formula  symmetry  system  theory  remark  defect formation energy [eV]
CaPbTi2O6  Amm2, #38  neutral missing O atom (site 1 of 4), 30-atom cell, chemical potentials of the pure elements  r2SCAN+rVV10  -  6.11
MgScPdNi  F-43m, #216  neutral missing Mg atom, 32-atom cell, chemical potentials of the pure elements  MACE-MPA-0 (machine-learned potential)  -  2.18
Zr3In  P6_3/mmc, #194  neutral Zr antisite on the In site (site 1 of 2), Zr-rich limit, 32-atom supercell  r2SCAN+D3(BJ)-ATM  -  0.44
La2RhNi8Al  Cmmm  neutral Ni vacancy (next to 1 Al, 3 La, 7 Ni and 1 Rh), 36-atom cell, from the pure elements  r²SCAN  -  0.87
Hf2PdNi3Al2  P-4m2, #115  neutral Ni antisite on the Hf site, 32-atom cell, chemical potentials of the pure elements  PBEsol  -  1.65
ZnGa2SSe3  P1, #1  neutral missing Se atom (site 1 of 3), 35-atom cell, chemical potentials of the pure elements  r2SCAN+rVV10  -  2.82
Ga2Al4AsSb5  C2, #5  neutral missing Sb atom (site 1 of 5), 36-atom cell, chemical potentials of the pure elements  MACE-MPA-0 (machine-learned potential)  -  2.83
C15 ScIr2  Fd-3m  neutral Ir vacancy, 24-atom cell, Ir-rich  LDA  doubtful: it includes the strain energy of another functional's geometry  2.72
Sr3RuO6  R-3, #148  neutral missing O atom (site 2 of 2), 40-atom cell, chemical potentials of the pure elements  SevenNet-l3i5 (machine-learned potential)  -  1.97
ordered ZnS0.125Te0.875  R3m, #160  neutral missing Te atom (site 4 of 7), 48-atom cell, chemical potentials of the pure elements  r2SCAN+D3(BJ)-ATM  doubtful: it includes the strain energy of another functional's geometry  3.86
K2HfPoO6  Fm-3m, #225  neutral Hf antisite on the K site, 30-atom cell, chemical potentials of the pure elements  PBEsol  -  -2.60
LiFePb2O6  R3, #146  neutral Li antisite on the Pb site (site 1 of 2), 40-atom cell, chemical potentials of the pure elements  AM05  doubtful: it includes the strain energy of another functional's geometry  -5.06
Ti2Pt2S3Se5  Pm, #6  neutral missing S atom (site 2 of 3), 24-atom cell, chemical potentials of the pure elements  r2SCAN+D3(BJ)  -  2.19
Cs2MoBr6  Fm-3m, #225  neutral missing Cs atom, 36-atom cell, chemical potentials of the pure elements  LDA  doubtful: it includes the strain energy of another functional's geometry  4.66
W4IrCuAl10  P4/mmm, #123  neutral Ir antisite on the W site (site 1 of 3), 32-atom cell, chemical potentials of the pure elements  PET-OMat-S (machine-learned potential)  -  -1.27
In2Ga4AlSb7  Imm2  neutral Sb vacancy (next to 1 Al and 3 Ga), 28-atom cell, from the pure elements  r2SCAN+D4  doubtful: it includes the strain energy of another functional's geometry  3.29
Ag2SnAsSe4  P1, #1  neutral missing Ag atom (site 1 of 2), 32-atom cell, chemical potentials of the pure elements  optB88-vdW  doubtful: it includes the strain energy of another functional's geometry  0.82
Zr2MoB6  P6/mmm, #191  neutral missing B atom, 27-atom cell, chemical potentials of the pure elements  PET-OMat-S (machine-learned potential)  -  1.69
MgLa2Ni3Sb4  P-4m2, #115  neutral missing Ni atom (5-fold site), 30-atom cell, chemical potentials of the pure elements  PBEsol  -  0.47
Sr4MoAlO8  Cmmm, #65  neutral missing O atom (next to 1 Mo), 28-atom cell, chemical potentials of the pure elements  PBEsol  -  5.87
Mg4Au3Ga  P4/mmm  neutral Au-on-Ga antisite, 32-atom cell, from the pure elements  rMS-RPBEl  doubtful: it includes the strain energy of another functional's geometry  -1.19
Li2UMo2O10  P-1, #2  neutral missing O atom (site 4 of 5), 30-atom cell, chemical potentials of the pure elements  MS2  doubtful: it includes the strain energy of another functional's geometry  4.83
TiTaCo3Cu  R3m, #160  neutral missing Ti atom, 24-atom cell, chemical potentials of the pure elements  r2SCAN+rVV10  -  1.68
ScCuSnS3  Cmc2_1, #36  neutral missing S atom (next to 1 Cu, 2 Sc and 1 Sn), 36-atom cell, chemical potentials of the pure elements  GAM  doubtful: it includes the strain energy of another functional's geometry  2.12
Mn4C  Pm-3m, #221  neutral missing Mn atom (14-fold site), C-rich limit, 40-atom supercell  HSE06  doubtful: it includes the strain energy of another functional's geometry  1.24
Ta3Nb2TiC6  P1, #1  neutral missing Ta atom (site 3 of 3), 24-atom cell, chemical potentials of the pure elements  BEEF-vdW  doubtful: it includes the strain energy of another functional's geometry  5.21
Y2Zn4GaAl3  P-4m2, #115  neutral missing Y atom, 30-atom cell, chemical potentials of the pure elements  HSE06  doubtful: it includes the strain energy of another functional's geometry  4.04
ScZn3GaO6  R3m, #160  neutral Ga antisite on the Zn site (site 3 of 3), 33-atom cell, chemical potentials of the pure elements  SevenNet-0 (machine-learned potential)  -  -0.08
Al2S2Se  I4_1md, #109  neutral S antisite on the Se site, 40-atom cell, chemical potentials of the pure elements  r²SCAN  -  -0.30
shandite-type Co3Sn2Se2  -  neutral Co antisite on the Se site, 28-atom cell, chemical potentials of the pure elements  HSE06  doubtful: it includes the strain energy of another functional's geometry  2.04
Sc2Pd2Sn  R-3m, #166  neutral Sc antisite on the Pd site, 35-atom cell, chemical potentials of the pure elements  PET-OMAD-S (machine-learned potential)  -  1.42
Cu2MoCl6  -  neutral missing Cu atom in a sheet, 36-atom cell, chemical potentials of the pure elements  PBEsol  -  0.12